Task: estimate the LAK on r2SCAN geometries result for an O atom (bonded to 1 In and 2 Ga; 3.32 Å from the defect) at an O vacancy (charge +2; the missing O was bonded to 3 In; nearest metals In at 2.3 Å, In at 2.5 Å, In at 2.7 Å, In at 3.2 Å and Ga at 3.5 Å) in amorphous InGaZnO4 (cooled at 270 K/ps) (remark: such values missed their lab check; a learned potential made the glass).
Answer: ¹⁷O quadrupolar coupling constant C_Q 6.37 MHz